Calculations on an O atom (bonded to 2 In, 1 Ga and 1 Zn; to 3 In and 1 Ga without the defect; 2.31 Å from the defect) at an O vacancy (charge +2; the missing O was bonded to 1 In and 3 Zn; nearest metals Zn at 2.0 Å, In at 2.2 Å, Zn at 2.4 Å, Zn at 2.7 Å and Zn at 3.3 Å) in am-InGaZnO<sub>4</sub> with HSE06 on r2SCAN geometries (remark: such values missed their lab check; a learned potential made the glass; includes a lasting rearrangement of the glass) yield a ¹⁷O NMR quadrupolar coupling parameter C_Q of -2.75 MHz. Calculations on an O atom (bonded to 2 In and 1 Zn; 3.78 Å from the defect) at an O vacancy (charge 0; the missing O was bonded to 3 In; nearest metals In at 1.6 Å, In at 2.0 Å, In at 2.3 Å, In at 3.6 Å and In at 3.6 Å) in a-In-Zn-O (cation ratio In:Zn = 2:1) with HSE06 on r2SCAN geometries (remark: such values missed their lab check; a learned potential made the glass; it may ionize in a larger cell) yield a ¹⁷O NMR quadrupolar coupling parameter C_Q of 5.33 MHz. Calculations on an O atom (bonded to 1 In, 1 Ga and 2 Zn; 2.83 Å from the defect) at an O vacancy (charge +2; the missing O was bonded to 2 In, 1 Ga and 1 Zn; nearest metals Ga at 2.1 Å, Zn at 2.4 Å, In at 2.4 Å, In at 2.6 Å and Ga at 3.2 Å) in amorphous multicomponent oxide with In, Ga and Zn cations in a mole ratio of 2:1:2 with HSE06 on r2SCAN geometries (remark: such values missed their lab check; a learned potential made the glass) yield a ¹⁷O NMR quadrupolar coupling parameter C_Q of 3.89 MHz. With LAK on r2SCAN geometries, we obtain for an O atom (bonded to 3 In at 2.05 to 2.22 Å) in a-In-Ga-O (cation ratio In:Ga = 3:1) (no defects, quench #4) (remark: such values missed their lab check; a learned potential made the glass) a ¹⁷O NMR quadrupolar coupling parameter C_Q of 5.52 MHz. Calculations on an O atom (bonded to 2 In and 2 Zn; 3.78 Å from the defect) at an O vacancy holding two H (charge 0; as two H on metals; the missing O was bonded to 2 In and 2 Zn; nearest metals Zn at 2.0 Å, In at 2.1 Å, In at 2.2 Å, Zn at 2.5 Å and Zn at 3.4 Å) in amorphous multicomponent oxide with In, Ga and Zn cations in a mole ratio of 2:1:1 with DFT (r2SCAN) (remark: such values missed their lab check; a learned potential made the glass) yield a ¹⁷O NMR quadrupolar coupling parameter C_Q of -2.82 MHz and an electric-field-gradient (EFG) asymmetry η of 0.39. With LAK on r2SCAN geometries, we obtain for an O atom (bonded to 4 Zn; 3.66 Å from the defect) at interstitial H (charge +1; as a hydroxyl; nearest metals Zn at 2.3 Å, Zn at 2.4 Å, Zn at 2.5 Å, Zn at 2.6 Å and In at 2.7 Å) in amorphous In-Ga-Zn oxide (In:Ga:Zn = 1:1:4) (remark: such values missed their lab check; a learned potential made the glass) a ¹⁷O NMR quadrupolar coupling parameter C_Q of 2.05 MHz. With DFT (r2SCAN), we obtain for an O atom (bonded to 3 Ga at 1.85 to 1.94 Å) (the higher in coupling of 2 such) in amorphous Ga2O3 (defect-free, quenched sample 1) (remark: such values missed their lab check; a learned potential made the glass) a ¹⁷O NMR quadrupolar coupling parameter C_Q of 4.61 MHz and an electric-field-gradient (EFG) asymmetry η of 0.84. Calculations on an O atom (bonded to 1 In and 3 Zn at 1.97 to 2.14 Å) in amorphous multicomponent oxide with In, Ga and Zn cations in a mole ratio of 2:1:3 (no defects, quench #2) with r2SCAN with semicore states (remark: such values missed their lab check; a learned potential made the glass; the sign means little, as η is near 1) yield a ¹⁷O NMR quadrupolar coupling parameter C_Q of 2.69 MHz.